Within rev-vdW-DF2, Al(CH3CH(CH2)CH3) adsorbed on Al-terminated Al3Ti(110) is found to have a shortest bond from adsorbate Al to surface Ti of 2.57 Å, a shortest bond from adsorbate Al to surface Al of 2.90 Å, a Al-C bond length within the adsorbate of 1.99 Å and a longest C-C bond length within the adsorbate of 1.54 Å. Within rev-vdW-DF2, AlH(CH3CH(CH3)O) adsorbed on Al-terminated γ-TiAl(110) is found to have a shortest bond from adsorbate Al to surface Ti of 2.67 Å, a shortest bond from adsorbate Al to surface Al of 2.78 Å, a shortest bond from adsorbate O to surface Al of 1.88 Å, a C-C bond length within the adsorbate of 1.52 Å, a Al-O bond length within the adsorbate of 1.87 Å and a C-O bond length within the adsorbate of 1.46 Å.